DFT results

- Y3CoNi2 [P4/mmm], neutral Co vacancy, 24-atom cell: r2SCAN meta-GGA (remark: doubtful) spin polarization ratio near the Fermi energy 0.60 %, total spin moment m_s of the cell 2.041 μB, max. atomic spin moment m_s 1.343 μB
- ZrTiGe4O12 [C2], neutral interstitial Li atom, 36-atom cell, from the pure elements: SCAN+rVV10 (remark: doubtful: it includes the strain energy of another functional's geometry) formation energy -1.85 eV